First-principles data

* CdZn3STe3 (Pmm2), Sb substituting for Te (next to 2 Cd and 2 Zn), 1 in 12: DFT-PBEsol (remark: doubtful: the moment doesn't fit the electron count, so bands are partly filled on this k-mesh) total magnetization of the cell 0.556 μ_B, maximum local spin moment 0.105 μ_B
* tetragonal scheelite BVO, W_{V} center, 1 in 4: DFT-PBEsol total magnetization of the cell 0.919 μ_B, maximum local spin moment 0.221 μ_B
* Ag1 Cs1 F6 Pb1 (P312), Li_{i}^{×} center, 27-atom cell: hybrid DFT (HSE06) (remark: doubtful: two programs disagree under PBEsol) total magnetization of the cell 1 μ_B
* alpha-copper(II) orthovanadate (P-1), Bi_{Cu} center (4-fold site), 1 in 6: vdW-DF-C09 total magnetization of the cell 2 μ_B, maximum local spin moment 0.439 μ_B
* wolframite-type magnesium molybdate (P2/c), Hf_{Mo} center, 1 in 4: DFT-PBEsol total magnetization of the cell 2 μ_B, maximum local spin moment 0.396 μ_B
* F5 Li3 O1 V1 (P1), Cr_{V} center, 1 in 4: r²SCAN+rVV10 total magnetization of the cell 5 μ_B, maximum local spin moment 1.726 μ_B
* ordered Ga0.625Al0.375P (Cm), V_{Ga}^{×} center (site 1 of 5), 32-atom cell: DFT-PBEsol (remark: doubtful) total magnetization of the cell 0.444 μ_B, maximum local spin moment 0.138 μ_B
* MgZn3S4 (P3m1), Bi substituting for S (site 8 of 8), 4.17% Bi: r²SCAN+D4 total magnetization of the cell 1 μ_B, maximum local spin moment 0.230 μ_B
* Mg1 O6 S1 Sr2 (Fm-3m), Ag_{Mg} center, 1 in 4: DFT-PBEsol (remark: doubtful) total magnetization of the cell 0.097 μ_B, maximum local spin moment 0.045 μ_B
* Hf2 N2 Se1 (P6_3/mmc), Ge_{N} center, 1 in 16: PBE0-1/3 total magnetization of the cell 1 μ_B, maximum local spin moment 0.229 μ_B
* K2NiF4-type dicalcium silicate, W_{Si} center, 1 in 5: DFT (LDA) total magnetization of the cell 1.999 μ_B, maximum local spin moment 1.264 μ_B
* ordered Ge0.375Si0.625 (P-4m2), H_{i}^{×} center, 32-atom cell: hybrid DFT (HSE06) (remark: doubtful) total magnetization of the cell 0.250 μ_B, maximum local spin moment 0.040 μ_B